half-Heusler BiNiMg in F-43m, No. 216 by r2SCAN+rVV10 → mass density 8.24 g/cm3, energy above the lowest-energy combination of other phases -25 meV per atom, cohesive energy per atom 3.30 eV/atom, N(EF) 0.47 per eV per atom
W2Na2O7 in P21, No. 4 by DFT-HSE06 → calculated min. direct gap 3.72 eV
Lu3Li3Te2O12 in Ia-3d, No. 230 by DFT-r2SCAN → V/N 11.2 Å³/atom
TaHf2N2 in R3m, No. 160 by DFT-PBEsol → net magnetic moment μ 0.00 μB/atom
Sn8Hg in Pmm2, No. 25, (301) facet by r2SCAN+rVV10 (remark: may be polar) → surface energy 0.69 J/m2
wurtzite HgTe by Boltzmann transport at a constant relaxation time (r2SCAN's bands fitted to HSE06's, with spin-orbit coupling) → maximum p-type power factor at 300 K (τ = 10 fs) 3.5 μW/(cm K²), maximum p-type power factor along the best axis at 300 K (τ = 10 fs) 3.9 μW/(cm K²), Seebeck coefficient S at 300 K and zero doping -74 uV/K, conductivity effective mass at a hole concentration of 10²⁰ cm⁻³ and 300 K 0.66 m_e, constant-relaxation-time thermoelectric power for 10²⁰ holes/cm³ at 300 K 90 uV/K, peak σS² along the most favourable axis relative to σS² along the least favourable axis at equal p-type doping (300 K) 1.2
Be3SiO5 in P-1, No. 2 by DFT-r2SCAN → V/N 9.1 Å³/atom
Hf4C3N in R-3m, No. 166 by Eliashberg theory (on r2SCAN's linear response, with PBEsol's spin-orbit correction) → Sommerfeld coefficient γ (r2SCAN, SOC-corrected where applicable) 3.53 mJ/(mol K²), superconducting transition temperature from anisotropic Eliashberg theory in r2SCAN, including any correction for spin-orbit coupling 0.0 K, electron-phonon mass enhancement parameter λ 0.30, Tc (iso. Eliashberg, r2SCAN, incl. any SOC correction) 0.0 K, r2SCAN λ⟨ω²⟩ with spin-orbit correction where applied 814 meV², logarithmically averaged phonon energy ħω_log 36.5 meV
Cu8PbSr3O8 in P-1, No. 2 by r2SCAN+U → mass density 6.24 g/cm3, energy above the lowest-energy combination of other phases 21 meV per atom
TaInS2 in P-6m2, No. 187 by DFT-r2SCAN → phonon-limited resistivity at 300 K along the most conductive direction (r2SCAN) 39.86 μΩ cm, ρ_max/ρ_min over crystal directions in r2SCAN 1.38, ρph(77 K) from Ziman's formula with r2SCAN 8.58 μΩ cm, r2SCAN phonon-limited TCR at 300 K 0.358 % per K, τ_Drude (300 K, r2SCAN) 7.8 fs, Drude plasma frequency calculated with r2SCAN 3.78 eV
C10H17 in P-1, No. 2, (010) facet by r2SCAN+rVV10 → surface energy 0.11 J/m2
CdS in F-43m, temperature: 300 by Boltzmann equation in PET-MAD, on a structure that the potential relaxed and DFT didn't → isotropic average of the lattice thermal conductivity κl at 300 K from MLP-based BTE calculations 14.02 W/mK, lattice contribution to the thermal conductivity at 300 K, maximum over all directions (Boltzmann transport, machine-learnt potential) 14.02 W/mK, phonon thermal conductivity κph in the direction where it is lowest, from the Boltzmann equation with an ML potential at 300 K 14.02 W/mK, max/min LTC anisotropy at 300 K (MLIP-BTE) 1.00, κL,avg (300 K, isotopically pure, BTE, MLIP) 14.75 W/mK, avg. phonon linewidth/frequency (300 K, BTE, ML potential) 1.03 %; vs measured: CdS (hexagonal, P63mc): thermal conductivity = 15.9 W/(m K) (single crystal, 298 K)
Ta3FeCu3O12 in R-3, No. 148, temperature: 300 by Boltzmann equation in the hybrid HSE06 → mean relative phonon linewidth at 300 K (HSE06) 1.8 %, coherence (tunnelling) conductivity normalised to total κL at 300 K (HSE06 + BTE) 6.89 %
InTlCs4Sb4 in Pnma, No. 62 by r2SCAN+rVV10 → net magnetic moment μ 0.00 μB/atom
MoPO4 in Cmcm, No. 63 by r2SCAN+U → calculated band gap Eg 3.81 eV
GaScSrBaO5 in Cc, No. 9 by DFT-r2SCAN → net magnetic moment μ 0.00 μB/atom